First-principles data

When Cs2NiF5 (space group P4/mmm) (-3.6% uniaxial strain along [001]) is calculated with hybrid DFT (HSE06), the mean transverse strain ε_trans is 1.248 %.
We ran r²SCAN+D3(BJ) on 2H-WSe2 (-2% uniaxial strain parallel to [0001]) and found that its mean transverse strain ε_trans is 0.109 %.
When CuAg2SiTe4 (space group #121) (+1% uniaxial strain parallel to [001]) is calculated with DFT (r2SCAN), the mean transverse strain ε_trans is -0.436 %.
When Zn3MgS2Se2 (space group #160) (+1% uniaxial strain parallel to [0001]) is calculated with DFT (r2SCAN), the mean transverse strain ε_trans is -0.248 %.